Simulation summary

Al3 As1 N2 (I-4m2, no. 119), biaxially strained by -1.5% in the (001) plane | r²SCAN | density of states N(E) averaged over approximately EF ± 0.2 eV 0.075 states/eV per atom | energy difference ΔE with respect to the unstrained lattice 2.929 meV/atom | ⟨σ∥⟩ (tension positive) -2.106 GPa
ordered In0.5Ga0.5S0.5Se0.5 (R3m, no. 160), biaxially strained by -1.6% in the (0001) plane | r²SCAN+D3(BJ) | energy difference ΔE with respect to the unstrained lattice 4.643 meV/atom | ⟨σ∥⟩ (tension positive) -1.880 GPa